Computed values

## wurtzite AlN (No. 186), technetium atom occupying an aluminum lattice site (TcAl), charge +1, spin 1/2, about Cs symmetry, nucleus: Al with 4 N at 1.87 to 1.92 Å, 2.97 Å from the atom with the most spin, mean of 2 alike
HSE06 results
remark: the isotropic part lacks core polarization
smallest-magnitude principal value of the ²⁷Al hyperfine tensor: 5.54 MHz
intermediate-magnitude principal value of the ²⁷Al hyperfine tensor: 6.00 MHz
largest-magnitude principal component of A(²⁷Al): 8.42 MHz